Computed values

## tetragonal Ga2BAs3 (space group I-4m2), (100) surface, film thickness 3.8 Å
MS-PBEl results
valence band maximum below the vacuum level: 4.84 eV

## orthorhombic GaSBr (space group Pmn21), nanosheet, 2 ML
HISS+SOC results
electron affinity χ: 3.81 eV

## YHfNi2Al4 (space group Amm2), (010) surface, 6.1 Å film
AM05 results
work function: 3.76 eV

## InAlN2 (space group Pna21), (010) surface, 10.0 Å film
HSEsol results
valence band maximum below the vacuum level: 6.22 eV

## Zr2CrIr2CuAl2 (space group P-4m2), Pt substituting for Ir (site 2 of 2), 1 in 8
r2SCAN results
ΔE_sub: -0.06 eV

## YPd5Al2 (space group I4/mmm)
BEEF-vdW results
D(E) averaged from about 0.2 eV below to about 0.2 eV above EF: 0.281 states/eV per atom

## tetragonal FeRhAl2 (space group P4/mmm)
MACE-MPA-0 (machine-learned potential) results
c44: 131.3 GPa
polycrystalline Poisson's ratio ν (Hill average): 0.248
polycrystalline longitudinal sound velocity: 7.076 km s⁻¹
isotropic aggregate VS: 4.096 km s⁻¹
elastic Debye temperature θD: 582.2 K

## Be2HgZn3S6 (space group C2), (100) surface, 11.1 Å film
HSE06 results
theoretical bandgap: 3.32 eV

## triclinic ordered In0.5Ga0.5BAs2 (space group P1), (010) surface, film thickness 3.7 Å
HSE06 results
average nearest-neighbor distance: 2.124 angstrom
film thickness measured between the outermost atomic centers: 2.994 angstrom
min. internuclear distance: 1.976 angstrom

## Ti2RhPtCu2Al2 (space group P-4m2)
r2SCAN results
unit cell dimension a: 4.291 angstrom
length of lattice vector c: 6.104 angstrom
crystal density: 8.494 g/cm^3
average nearest-neighbor distance: 2.625 angstrom
average distance from Cu to its 8 nearest neighbors: 2.633 angstrom

## triclinic Bi3Sb2Se2 (space group P-1)
WC results
D(E) averaged from about 0.4 eV below to about 0.4 eV above EF: 0.332 states/eV per atom

## orthorhombic Ga2AlPAs2 (space group Imm2)
PET-OMat-S (machine-learned potential) results
lowest ω_opt(Γ) (< 0 if imaginary): 75.61 cm-1

## TaSn2 (space group I4/mcm)
r2SCAN results
unit cell dimension a: 6.944 angstrom
length of lattice vector c: 5.546 angstrom
crystal density: 10.39 g/cm^3
average nearest-neighbor distance: 2.896 angstrom
min. internuclear distance: 2.773 angstrom

## monoclinic Na2HgF4 (space group C2/m), (010) surface, film thickness 5.1 Å
HSE06 results
valence band maximum below the vacuum level: 6.75 eV

## monoclinic ordered Mg0.5Zn0.5Sn2O3 (space group Cm), nanosheet, layer number N = 1
LDA results
remark: doubtful: it includes the strain energy of another functional's geometry
heat of formation: -1.63 eV atom⁻¹

## monoclinic Mn3Fe4 (space group C2/m), (110) surface, film thickness 3.8 Å
HSE06 results
total magnetic moment per atom: 3.37 Bohr magnetons per atom

## monoclinic calcium metavanadate (space group C2/m), In_V, 1 of 6 replaced
LDA results
remark: doubtful: it includes the strain energy of another functional's geometry
ΔE_sub: 9.06 eV

## Pt4CuGa (space group C2/m)
mBEEF results
D(E) averaged from about 0.2 eV below to about 0.2 eV above EF: 0.475 states/eV per atom

## spinel Yb2MnS4, Vac_Yb^{0}, 28-atom supercell, referenced to the pure elements
PBEsol results
remark: doubtful
E_f: 6.14 eV

## tetragonal FeNi4Pt4 (space group I4/mmm)
PET-OMat-S (machine-learned potential) results
elastic Debye temperature θD: 343.6 K

## MoSeTe, Bi_Te in a sheet, 1 of 12 replaced
r2SCAN results
total spin magnetic moment of the cell: 1 Bohr magnetons
highest spin magnetic moment among all atomic sites: 0.279 Bohr magnetons

## orthorhombic Y3ScBiTe3 (space group Amm2)
r2SCAN results
D(E) averaged from about 0.4 eV below to about 0.4 eV above EF: 0.564 states/eV per atom
Voigt–Reuss–Hill shear modulus: 30.89 GPa
Hill-averaged Young's modulus: 79.71 GPa
mixing energy relative to Sc4BiTe3 and Y4BiTe3 in the Cmmm structure: 6.791 meV per atom
polycrystalline Poisson's ratio ν (Hill average): 0.290
polycrystalline longitudinal sound velocity: 4.016 km s⁻¹

## ScAg4 (space group I4/m), (110) surface, 9.2 Å film
HSE03 results
D(E) averaged from about 0.2 eV below to about 0.2 eV above EF: 0.479 states/eV per atom

## tetragonal Cu2ZnGeTe4 (space group I-4), In_Zn, 1 of 4 replaced
r2SCAN results
ΔE_sub: 0.55 eV